Calculated properties

Formula	Symmetry	System	Theory	Remark	Lattice thermal conductivity along the a axis within a single 100 nm grain [W/mK]	Lattice thermal conductivity κL of an individual 100 nm crystallite along the b axis [W/mK]	Phonon thermal conductivity in the c direction inside one 100 nm grain [W/mK]
FeS₅U₂	#15	evaluated at temperature T = 600 K	DFT (r2SCAN)	-	1.1	0.88	1.2
S₃Ta	#12	evaluated at temperature T = 600 K	r2SCAN+rVV10	metallic, and in good metals electrons carry most of the heat; the lattice part leaves out scattering by electrons, so may be too high	0.46	6.7	1.2
Cu₂NiO₄	#15	evaluated at temperature T = 600 K	r2SCAN+U	-	2.9	3.5	2.9
CF₂Gd₂	#164	evaluated at temperature T = 600 K	DFT (r2SCAN)	-	2.8	2.8	1.7